- Mg-substituted polar orthorhombic HfO2 with Mg on 3.12% of cation sites and 1.56% of the O sites vacant to compensate it, (001) film, biaxial strain ε = +1%, one quasi-random cation arrangement in a Hf31MgO63 cell: r2SCAN+rVV10 effective coordination number of Mg 5.4, mean bond length of Mg 2.105 Å, effective coordination number of Hf 6.7, mean bond length of Hf 2.135 Å, effective coordination number of O 3.4, mean bond length of O 2.134 Å
- Mg-substituted polar orthorhombic ZrO2 with Mg on 3.12% of cation sites and 1.56% of the O sites vacant to compensate it, -1% biaxial strain relative to the polar phase's (001) plane, lowest-energy orientation for this phase, one Zr31MgO63 SQS cell: r2SCAN+rVV10 effective coordination number of Mg 5.6, mean bond length of Mg 2.105 Å, effective coordination number of Zr 6.7, mean bond length of Zr 2.135 Å, effective coordination number of O 3.4, mean bond length of O 2.134 Å
- Be-doped rock-salt MgO (4 Be replacing Mg in 16 formula units), model: one quasi-random cell, film orientation: (111), biaxial strain: -1%, space group: P1: r2SCAN+rVV10 (remark: not checked against measurements; for one orientation of the dopants) effective coordination number of Mg 5.8, largest displacement of Mg from its ideal site 0.23 Å, largest displacement of O from its ideal site 0.30 Å